Calculated properties

With r²SCAN+rVV10, we obtain for the C10H12Br10S8 (121) surface (space group P-1, no. 2) (H termination above H and C3H2S4Br4) a surface energy σ of 0.14 J/m². Calculations on the Na4P4O8N4H4·2H2O (100) surface (space group C2/c, no. 15) (a half-occupied layer of Na2H2 termination above O) with DFT (r2SCAN) yield a surface energy σ of 0.38 J/m². With DFT (r2SCAN), we obtain for the CaCu2Si2 (101) surface (space group I4/mmm, no. 139) (a half-occupied layer of Ca termination above Cu) a surface energy σ of 1.29 J/m². Calculations on the Ba3MgGeN4 (011) surface (space group Pnna, no. 52) (a half-occupied layer of MgN2 termination above Ba) with DFT (r2SCAN) yield a surface energy σ of 1.01 J/m². Calculations on the NdPd2Si2 (001) surface (space group I4/mmm, no. 139) (a half-occupied layer of Nd termination above Si) with DFT (r2SCAN) yield a surface energy σ of 1.69 J/m². Calculations on the SrAg2S2 (10-11) surface (space group P-3m1, no. 164) (Ag termination above S) with DFT (r2SCAN) yield a surface energy σ of 0.36 J/m². With DFT (r2SCAN), we obtain for the CsAuF6 (10-10) surface (space group R-3, no. 148) (F termination above a half-occupied layer of F and F) a surface energy σ of 0.11 J/m². Calculations on the Cr3S4-type FeTi2S4 (20-1) surface (S termination above Ti) with DFT (r2SCAN) yield a surface energy σ of 0.90 J/m². With r²SCAN+rVV10, we obtain for the (100) surface of SrSe2F10 (space group C2/c) (ending in F over F and Se) a surface energy σ of 0.18 J/m². Calculations on the LaMg3Rh (001) surface (space group P2_1/m, no. 11) (Mg termination above 2 Mg) with DFT (r2SCAN) yield a surface energy σ of 0.72 J/m². With DFT (r2SCAN), we obtain for the (011) surface of SrPd2Al5 (space group Immm) (ending in half a plane of Sr over Al) a surface energy σ of 1.31 J/m². With DFT (r2SCAN), we obtain for the EuAuAs (10-10) surface (space group P6_3/mmc, no. 194) (a half-occupied layer of Eu termination above AuAs) a surface energy σ of 1.09 J/m². With DFT (r2SCAN), we obtain for the ZnBe2Se3 (010) surface (space group Cc, no. 9) (ZnBeSe termination above Se) a surface energy σ of 0.50 J/m². Calculations on the (10-11) surface of Ca2Pd3Al (space group R-3m) (ending in half a plane of Pd over Ca) with DFT (r2SCAN) yield a surface energy σ of 1.07 J/m². Calculations on the TaSb2 (20-1) surface (space group C2/m, no. 12) (Sb termination above Sb and Ta) with DFT (r2SCAN) yield a surface energy σ of 0.80 J/m². With DFT (r2SCAN), we obtain for the antiperovskite Ca3BiN (100) surface (space group Pm-3m, no. 221) (a half-occupied layer of Ca2N termination above CaBi) a surface energy σ of 1.11 J/m². Calculations on the (010) surface of CaB3O3(OH)5·H2O (space group P-1) (ending in H over O2H) with r²SCAN+rVV10 yield a surface energy σ of 0.37 J/m². With DFT (r2SCAN), we obtain for the B2 MgAg (111) surface (a half-occupied layer of Ag termination above Mg) a surface energy σ of 1.08 J/m². Calculations on the FeC6H2O4N2·2H2O (100) surface (space group P-1, no. 2) (H (out of H2O) termination above HO (out of H2O) and O) with r²SCAN+rVV10 yield a surface energy σ of 0.24 J/m². Calculations on the (20-1) surface of Sb2Te5 (space group C2/m) (ending in Te over Te and Sb) with r²SCAN+rVV10 yield a surface energy σ of 0.12 J/m². Calculations on the MnCrF4 (001) surface (space group P2_1/c, no. 14) (F termination above F and MnCr) with r²SCAN+U yield a surface energy σ of 0.41 J/m². Calculations on the (010) surface of LaSiAs3 (space group Pna21) (ending in As over Si2As) with DFT (r2SCAN) yield a surface energy σ of 0.74 J/m². Calculations on the (100) surface of Mg2Ge2As3P (space group C2) (ending in half a plane of As over MgGe) with DFT (r2SCAN) yield a surface energy σ of 0.82 J/m². With DFT (r2SCAN), we obtain for the MnFeAl2 (001) surface (space group Pmmm, no. 47) (a half-occupied layer of Mn termination above Al) a surface energy σ of 1.99 J/m². With DFT (r2SCAN), we obtain for the La2Al3Ge4 (001) surface (space group Cmce, no. 64) (a half-occupied layer of Al termination above Ge) a surface energy σ of 0.85 J/m². Calculations on the (100) surface of Ba3Ag4Bi4 (space group Immm) (ending in Ba3Ag4Bi4 over Ba3Ag4Bi4) with r²SCAN+rVV10 yield a surface energy σ of 0.84 J/m². With r²SCAN+U, we obtain for the BaPr2NiO5 (010) surface (space group Immm, no. 71) (2 O termination above BaPr2NiO) a surface energy σ of 0.83 J/m². Calculations on the LiLa4NiO8 (131) surface (space group Cmmm, no. 65) (a half-occupied layer of O termination above 2 La) with r²SCAN+U yield a surface energy σ of 1.10 J/m². Calculations on the NaCl-type ThAs (111) surface (a half-occupied layer of Th termination above As) with r²SCAN+rVV10 yield a surface energy σ of 2.07 J/m². With DFT (r2SCAN), we obtain for the AgInTiS3 (011) surface (space group Cmcm, no. 63) (S termination above S and In) a surface energy σ of 0.31 J/m². With DFT (r2SCAN), we obtain for the MgZnRhO4 (110) surface (space group Imma, no. 74) (a half-occupied layer of Zn termination above MgRhO4) a surface energy σ of 1.44 J/m². Calculations on the NbRhP (001) surface (space group Pnma, no. 62) (Nb termination above P) with DFT (r2SCAN) yield a surface energy σ of 2.23 J/m².